Calculated properties

With r2SCAN meta-GGA, we obtain for MgPdCuGe (F-43m, #216) a cell volume per atom of 15 Å³ per atom.

Calculations on Th9PuO20 (P-1, #2) with r2SCAN+U yield a cell volume per atom of 15 Å³ per atom.

With r2SCAN+rVV10, we obtain for ordered Ba0.5Ca0.5Te (R3m, #160) a cell volume per atom of 37 Å³ per atom.

With r2SCAN+rVV10, we obtain for Fr2NaMnAs2 (Ibam, #72) a cell volume per atom of 32 Å³ per atom.

Calculations on SrRhO3 (Pnma) with r2SCAN meta-GGA yield a cell volume per atom of 12 Å³ per atom.

With r2SCAN+rVV10, we obtain for BaTe6 (P21/m, #11) a cell volume per atom of 36 Å³ per atom.

With r2SCAN+rVV10, we obtain for CeGdH2Cl4 (P-6m2, #187) a cell volume per atom of 21 Å³ per atom.

Calculations on InGa3Bi (C2/m, #12) with r2SCAN meta-GGA yield a cell volume per atom of 24 Å³ per atom.

Calculations on Ba2CaZn3Ge4 (P-4m2, #115) with r2SCAN meta-GGA yield a cell volume per atom of 24 Å³ per atom.

With r2SCAN+rVV10, we obtain for C16H14F3NO3 (P-1) a cell volume per atom of 9 Å³ per atom.

With r2SCAN+rVV10, we obtain for Cs2NaPuAt6 (Fm-3m, #225) a cell volume per atom of 49 Å³ per atom.

With r2SCAN meta-GGA, we obtain for Ba4Rh2In3 (C2/m) a cell volume per atom of 33 Å³ per atom.